Sc4Rh [I4/m] by r²SCAN → number of electrons in occupied 3d states per Sc atom 1.8, occupied Sc 3d band center relative to the Fermi level -1.31 eV, number of electrons in occupied 4d states per Rh atom 8.4, occupied Rh 4d band center relative to the Fermi level -2.93 eV
CaRuSn [P4/nmm] by r²SCAN → calculated bandgap 0.00 eV
Pd2InS3 [P-3m1] by r²SCAN → ρλ figure of merit along the worst transport axis 49.1 ×10⁻¹⁶ Ω m²
Sr2Pt4InGa3 [P-4m2] by r²SCAN → elastic stiffness C11 134 GPa, elastic stiffness C12 67.6 GPa, elastic stiffness C13 96.1 GPa, elastic stiffness C33 134 GPa, elastic stiffness C44 30.6 GPa, elastic stiffness C66 1.5 GPa